DFT results

- gas-phase formation of Zn(C2H5)(OOH) and C2H6 from Zn(C2H5)2 and H2O2 by protonolysis: ωB97X-D3(BJ) Zn-C distance (reacting bond in the first reactant) 1.96 Å, Zn-C Mayer bond order (reacting bond in the first reactant) 0.97, Hirshfeld charge on the Zn in the first reactant 0.48 e, H-O distance (reacting bond in the second reactant) 0.97 Å, H-O Mayer bond order (reacting bond in the second reactant) 0.98